Simulation summary

compound; space group; case; theory; remark; result
amorphous InGaZnO₄ with a low mass density of 4.75 g cm⁻³; -; "O atom (bonded to 1 Ga and 3 Zn; 2.97 Å from the defect) at an O vacancy (charge +2; the missing O was bonded to 1 In, 1 Ga and 1 Zn; nearest metals In at 2.3 Å, Zn at 2.4 Å, Ga at 2.7 Å, Zn at 2.9 Å and Zn at 3.5 Å)"; r2SCAN meta-GGA; "such values missed their lab check; a learned potential made the glass; includes a lasting rearrangement of the glass"; "¹⁷O quadrupole coupling C_Q (eQV_zz/h) -1.66 MHz; electric field gradient asymmetry parameter 0.25"
B2 ruthenium aluminide; -; Ru-site Zn; RPBE; not checked against measurements; triply degenerate eigenvalue of the elastic dipole tensor (> 0 for dilatation of the crystal) 2.7 eV
gas-phase dissociative electron attachment e⁻ + B(SiMe3)Cl2 → B(SiMe3)Cl + Cl⁻; -; -; PBE0-D3(BJ)//ωB97X-D3(BJ); not checked against measurements; thermochemical onset at 0 K 1.53 eV
N in place of one Ru atom 3.0 Å below the Ru(10-10) surface; -; N relaxes off the site; BEEF-vdW on rescaled rev-vdW-DF2 geometries; the same calculation in rev-vdW-DF2 missed its lab check on pure metals; "substitution energy of N for Ru (N referenced to gas-phase NH₃ minus 3/2 H₂, Ru to solid Ru) 4.08 eV; segregation energy relative to the equivalent site 4.6 Å below the surface (negative if this site is favored) -0.04 eV"
Mo; Im-3m; jump of one solute Si atom into a neighboring Mo vacancy, 2.73 Å jump with fractional vector 0.5, 0.5, 0.5; LAK + a wind-force scattering model; "the same calculation in r2SCAN missed its lab check; its sign is often wrong in transition metals"; electron-wind coefficient K = Z*_wind ρ for current along the jump (negative for a push along the electron flow) 83 uOhm cm
N in place of O at the 180° domain wall on (010) in polar orthorhombic (Pca21) Hf0.5Zr0.5O2; -; with the tetragonal pattern kept and the polar layers in register, cations ordered in planes that alternate along c, at -2% biaxial strain across the polar axis, charge -1, defect at (0.25, 0.75, 0.25) of the non-polar parent's cell, 3-fold O site, one defect per 53 Å² of wall, wall moving with oxygen staying in its cation tetrahedron; HSE06 on r2SCAN+rVV10 geometries; "not checked against measurements; the periodic cell distorts the wall's potential step; a lower state, in which the wall leaves or distant rows reverse, isn't counted; corrected for a drift in the clean cell's energy; no true barrier, as the top lies below an end in this method; uncorrected for its images' field, which can attract the wall"; "activation energy for the domain wall to step through the defect (easier direction) -0.005 eV; energy barrier for the domain wall to step through the defect in the harder direction 0.373 eV"
OH- and NH-terminated β-Si₃N₄(0001) (6.0 OH/nm², 6.0 NH/nm²); -; Hf(NO3)4 adsorbed, 1.50 nm² supercell; transition-state theory on HSE06-D3(BJ)//r2SCAN+rVV10; "not checked against measurements; includes a surface proton's move; the slab has a lower form"; "Arrhenius activation energy of molecular desorption at 250 °C 1.57 eV; log10 of the molecular desorption rate constant in s⁻¹ at 150 °C 0.5; log10 of the molecular desorption rate constant in s⁻¹ at 250 °C 4.1; log10 of the molecular desorption rate constant in s⁻¹ at 350 °C 6.5; log10 of the molecular desorption rate constant in s⁻¹ at 450 °C 8.2"
reaction of HF with Ge(OH)₃–OSi(OH)₃ (model compound for oxidized SiGe) that cleaves the Ge–O linkage in aqueous solution; -; 3 extra explicit H2O, [etchant] = 1 M, associative pathway; ωB97M-V/SMD//B3LYP-D4; this method missed its lab check; "Gibbs free energy of the reactant complex relative to the separated reactants at 25 °C 13.8 kJ mol⁻¹; free energy of the Ge–F bond-forming transition state TS1 relative to the isolated reactants at 25 °C 30.1 kJ mol⁻¹; Gibbs free energy of the first intermediate (adduct) relative to the separated reactants at 25 °C 11.9 kJ mol⁻¹; G(TS2) − G(separated reactants) for H transfer at 25 °C 15.4 kJ mol⁻¹; second-intermediate free energy referenced to the free reactants (adduct, 25 °C) 13.9 kJ mol⁻¹; free energy of the third transition state (Ge-O bond breaking) with respect to the isolated reactants at 25 °C 20.9 kJ mol⁻¹"
gas-phase dissociation Ti(vinyl)(OMe)3⁺ → Ti(OMe)3 + C2H3⁺; -; -; ωB97M-V//ωB97X-D3(BJ); not checked against measurements; dissociation energy (T = 0 K) 3.02 eV
isolated neutral Ne–Ti atom pair; -; lowest-lying state found, measured from the free-atom dissociation limit; scalar-relativistic ωB97M-V; not checked against measurements; "interaction potential at an internuclear distance of 1.5 Å 5.431 eV; interaction potential at an internuclear distance of 1.6 Å 3.482 eV; interaction potential at an internuclear distance of 1.8 Å 1.535 eV; interaction potential at an internuclear distance of 2 Å 0.800 eV; interaction potential at an internuclear distance of 2.2 Å 0.498 eV; interaction potential at an internuclear distance of 2.4 Å 0.337 eV"
the gas-phase reaction SiH3Me → SiH2 + CH4; -; -; PBE0-D3(BJ); -; "magnitude of the imaginary vibrational frequency at the first-order saddle point 1224 cm⁻¹; Si···H separation in the TS structure for the bond undergoing scission 1.511 Å; Si···C separation in the TS structure for the bond undergoing scission 2.243 Å; r‡(C···H), forming 1.516 Å"
Ti-site-substituted SrTiO₃ in the perovskite structure (1 Ge per 4 f.u.); -; P4/m, cell relaxed at zero pressure, pseudocubic frame with a ≤ b ≤ c; GGA-PBEsol; not checked against measurements; "cell parameter a 3.862 Å; b-axis length 3.862 Å; unit-cell edge length c 3.878 Å; formula-unit volume 57.83 Å³; average cation–anion–cation bond angle between linked octahedra 174.7 degrees"
Hf₀.₅Zr₀.₅O₂ (polar orthorhombic Pca2₁) doped with Eu on 18.8% of the cation sublattice and charge-balanced by vacancies on 4.69% of O sites; -; zero external stress, one Hf₁₃Zr₁₃Eu₆O₆₁ SQS supercell, one domain, index 1 for the long axis and 3 for the polar axis, pointing along P relative to fluorite; r2SCAN+rVV10; "not checked against measurements; the polar phase is strongly distorted; a more distorted form of the stress-free polar phase is lower"; "piezoelectric charge constant d33 -1.8 pm/V; piezoelectric charge constant d31 4.2 pm/V; piezoelectric charge constant d32 -2.0 pm/V; piezoelectric charge constant d15 1.7 pm/V; piezoelectric charge constant d24 11.7 pm/V; effective piezoelectric coefficient d33,f of a clamped film along c -1.34 pm/V"
gas-phase dissociation TiCpCl2⁻ → TiCpCl + Cl⁻; -; -; ωB97M-V//ωB97X-D3(BJ); not checked against measurements; dissociation energy (T = 0 K) 2.34 eV
Cu (111), bare; -; "reaction [C4H9S]* + Hf(NEtMe)4 → NEtMe* + [C4H9S]Hf(NEtMe)3* (Hf(NEtMe)4 = tetrakis(ethylmethylamido)hafnium) at a full inhibitor layer of butanethiol (bound by BuSH → C4H9S* + ½ H2; 6.1 per nm²), less one molecule per cell,, 10 Pa gas pressure, 1.48 nm² cell"; transition-state theory on r2SCAN+rVV10; "not checked against measurements; a higher saddle may lie on the way; a product has no bond to the surface, and might desorb; a surface atom is drawn up, over an unknown barrier; an inhibitor lifts off the surface, over an unknown barrier; an unconfirmed saddle; the product can fall back, so it assumes a further step that takes 1 s; the separated products may be too high; with estimated vibrations"; "log10 of the site-normalized net reaction rate in s⁻¹ at 150 °C, with competing channels neglected -40.3; log10 of the site-normalized net reaction rate in s⁻¹ at 250 °C, with competing channels neglected -35.8; log10 of the site-normalized net reaction rate in s⁻¹ at 350 °C, with competing channels neglected -32.7"
one Mo atom on suspended single-layer 1H-WSe₂ with a vacancy cluster of one W plus three nearest-neighbour Se atoms, cut from the top face; -; -; RPBE on r2SCAN+rVV10 geometries; the same calculation in r2SCAN+rVV10 missed its lab check; "−ΔE_ads at the most stable site, relative to the free atom 6.61 eV; ΔE_TS for atom permeation, referenced to the gas-phase atom -5.16 eV; relative energy of the deepest site (zero: adatom on pristine sheet) -6.36 eV; energy relative to an adatom on the pristine sheet at the transition state for passing through -4.91 eV"
gaseous NMe2Pr; -; name: N,N-dimethylpropylamine; ωB97X-D3(BJ); -; "least positive CH₃ fragment charge (Hirshfeld) 0.00 e; Hirshfeld charge of the most positive CH₃ group 0.05 e; least positive CH₂ fragment charge (Hirshfeld) 0.00 e; Hirshfeld charge of the most positive CH₂ group 0.04 e; N Hirshfeld charge -0.16 e"
an extra Mg atom in hydrogenated amorphous silicon carbonitride (SiCN:H) with 39% H; -; charge +1, mean over cells' lowest sites; r2SCAN meta-GGA; "this method missed its lab check; the glass is a bond-switching model; charge or spin leaves the guest in some cells"; d_min(Mg–X), X = any neighbouring atom 2.06 Å
the Σ51 (772)[1-10] symmetric tilt grain boundary in bcc Nb; -; -; RPBE; "the same calculation in r2SCAN missed its lab check; may depend on the cell's size"; grain boundary energy 1.028 J/m²
Al2O3 on As-terminated GaAs(001); -; "Al atom (bonded to 3 O at 1.80 to 1.82 Å and 1 As at 2.41 Å; 0.9 Å into the amorphous Al2O3 from the interface) in a stack"; r2SCAN ΔSCF on HSE06 geometries; "atoms' shifts narrowly missed their lab check; one small model of the interface; the frozen core made Al's shifts 12% off in test molecules"; aluminum 2p binding energy minus its average over the interior of the amorphous Al₂O₃ layer -0.98 eV
transition state 1 of the Si(OH)₃-OSiH₃ + OH⁻ reaction in water (Si–O scission, cluster model of SiO₂); -; "3 further explicit waters, etchant at 1 mol/L, associative path; at this point: Si-O forms and H transfer"; ωB97M-V/SMD//B3LYP-D4; -; "Si-O Wiberg bond order (bond to the leaving group) 0.64; charge of the central Si in Knizia's intrinsic atomic orbital scheme 1.88 e; q_IAO(leaving O) -1.03 e; forming-bond Si–O Wiberg index 0.23"
α-cristobalite SiO2(101) with 2.4 OSiMe3 and 2.4 OH per nm²; -; "surface O atom (bonded to Si, and to Hf of the adsorbate; 3.3 Å below the adsorbate-free surface's top heavy atom) beside the adsorbed product of the step O-H* + HfCl4 → O-HfCl3* + HCl, coverage 0.61 per nm²"; r2SCAN ΔSCF on r2SCAN+rVV10 geometries; "its lab check passed, but had no case like this; one of several forms of this termination; the product may have lower forms"; "O 1s core-electron binding energy (CEBE) from the adsorbate-free substrate's vacuum level on a scale anchored to one measured line 536.84 eV; O 1s BE shift from the substrate signal -0.43 eV; initial-state O 1s chemical shift referenced to the substrate signal 0.32 eV; O 1s XPS shift due to final-state effects, measured from the substrate's own peak -0.75 eV"
orthorhombic scandium monosilicide; Cmcm, #63; Cl substituting for Sc in an off-center position; LAK + defect scattering theory; not checked against measurements; direction-averaged residual resistivity per atomic percent in the dilute limit 52.7 μΩ cm per at.%
diamond-cubic germanium; -; substitutional W dopant, charge state 0, 2 unpaired spins, defect concentration 1e20 cm⁻³; r2SCAN + T-matrix and Boltzmann transport; "this method missed its lab check; leaves out scattering by the defect's spin or reorientation"; "mean rate of pure mass-difference scattering of phonons by defects at 0.5 THz 0.027 ns⁻¹; mean rate of pure mass-difference scattering of phonons by defects at 1 THz 0.62 ns⁻¹; mean rate of pure mass-difference scattering of phonons by defects at 1.5 THz 8.3 ns⁻¹; mean rate of pure mass-difference scattering of phonons by defects at 2 THz 58 ns⁻¹; mean rate of pure mass-difference scattering of phonons by defects at 3 THz 22 ns⁻¹; mean rate of pure mass-difference scattering of phonons by defects at 4 THz 8.6 ns⁻¹"